Simulation summary

Intact adsorbed AsH3 on hydroxylated (001) surface of monoclinic HfO2 with 7.6 bridging OH groups per nm² (coverage 0.95 per nm²) was studied in r2SCAN on r2SCAN+rVV10 geometries, where its vacuum level with the adsorbate relative to that of the adsorbate-free surface equals -0.42 eV.